Calculations on the B2 HfCo(221) surface with DFT (r2SCAN) yield an E_surf of 2.49 J/m2. Calculations on the rhombohedral Ca₃MgTe₄(011̄8) surface (R3̄m) with DFT (r2SCAN) yield a VBM depth below vacuum of 4.95 eV. With DFT (r2SCAN), we obtain for orthorhombic CaMgZn (Amm2) a compression modulus of 38 GPa. With r2SCAN+rVV10, we obtain for orthorhombic Ag₂HgGeSe₃S (Pmn2₁) a net spin moment of 0.00 μB per atom.